Simulation summary

crystal & space group & method & V/N [Å³ per atom] \\
\hline
NiSn2Pb2 & Immm & SOGGA11 & 26 \\